{"compound": "triclinic AlSc2La3O9", "space_group": "P-1, no. 2", "method": "derived from the RPA on formation and cohesion (on r2SCAN's orbitals)", "RPA-calculated energy of formation per atom of oxygen [eV]": -6.21}
{"compound": "LiMgVO4", "space_group": "Cmcm", "method": "derived from the RPA on formation and cohesion (on r2SCAN's orbitals)", "RPA-calculated energy of formation per atom of oxygen [eV]": -4.64}